r²SCAN predicts that Al on Ga's site next to interstitial H in β-Ga2O3 (space group C2/m) (charge +1, on the Ga site with 6 O at 1.94 to 2.08 Å) (remark: such values missed their lab check, which had only other elements) has an initial-state shift in Ga 2p core-electron binding energy (ΔCEBE) from its perfect-crystal value, for a single atom 2.5 Å from the defect center of 0.76 eV, a ΔEB(Ga 2p) relative to the perfect crystal (initial state, mean of 2 atoms 2.6 Å from the defect centre) of 0.36 eV and a ΔEB(Ga 2p) relative to the perfect crystal (initial state, mean of 2 atoms 3.8 Å from the defect centre) of 0.62 eV.
r²SCAN predicts that the fluorine–oxygen complex (F_N–O_N) in GaN (q = +1) (remark: such values missed their lab check, which had only other elements) has an initial-state shift in Ga 2p core-electron binding energy (ΔCEBE) from its perfect-crystal value, for a single atom 0.8 Å from the defect center of 0.64 eV, an initial-state shift in Ga 2p core-electron binding energy (ΔCEBE) from its perfect-crystal value, for a single atom 1.9 Å from the defect center of 0.47 eV, a ΔEB(Ga 2p) relative to the perfect crystal (initial state, mean of 2 atoms 2.9 Å from the defect centre) of 0.68 eV, a ΔEB(Ga 2p) relative to the perfect crystal (initial state, mean of 2 atoms 3.2 Å from the defect centre) of 0.86 eV, an initial-state shift in Ga 2p core-electron binding energy (ΔCEBE) from its perfect-crystal value, for a single atom 3.8 Å from the defect center of 0.54 eV and an initial-state shift in Ga 2p core-electron binding energy (ΔCEBE) from its perfect-crystal value, for a single atom 4.4 Å from the defect center of 0.37 eV.
r²SCAN predicts that the silicon–oxygen complex (Si_Ga–O_i) in InGaZnO4 (space group P2/m) (row-ordered Ga/Zn, charge state -1, at the O site coordinated by 2 Ga (1.89–1.90 Å) and 2 Zn (1.99–2.34 Å)) (remark: such values missed their lab check, which had only other elements) has an initial-state shift in Ga 2p core-electron binding energy (ΔCEBE) from its perfect-crystal value, for a single atom 2.4 Å from the defect center of -0.37 eV, an initial-state shift in Zn 2p core-electron binding energy (ΔCEBE) from its perfect-crystal value, for a single atom 2.5 Å from the defect center of -0.56 eV, an initial-state shift in Zn 2p core-electron binding energy (ΔCEBE) from its perfect-crystal value, for a single atom 2.6 Å from the defect center of -0.35 eV, an initial-state shift in Zn 2p core-electron binding energy (ΔCEBE) from its perfect-crystal value, for a single atom 3.2 Å from the defect center of -0.29 eV and an initial-state shift in Zn 2p core-electron binding energy (ΔCEBE) from its perfect-crystal value, for a single atom 3.5 Å from the defect center of -0.33 eV.
r²SCAN gives the vacancy–hydrogen complex (V_As–H_i) in GaAs (q = 0) (remark: such values missed their lab check, which had only other elements; one k-point can split like atoms by about 0.3 eV) an initial-state shift in Ga 2p core-electron binding energy (ΔCEBE) from its perfect-crystal value, for a single atom 2.0 Å from the defect center of -0.66 eV, an initial-state shift in Ga 2p core-electron binding energy (ΔCEBE) from its perfect-crystal value, for a single atom 2.3 Å from the defect center of 0.33 eV, an initial-state shift in Ga 2p core-electron binding energy (ΔCEBE) from its perfect-crystal value, for a single atom 2.4 Å from the defect center of 0.32 eV, an initial-state shift in Ga 2p core-electron binding energy (ΔCEBE) from its perfect-crystal value, for a single atom 2.9 Å from the defect center of 0.71 eV and an initial-state shift in Ga 2p core-electron binding energy (ΔCEBE) from its perfect-crystal value, for a single atom 5.0 Å from the defect center of -0.20 eV.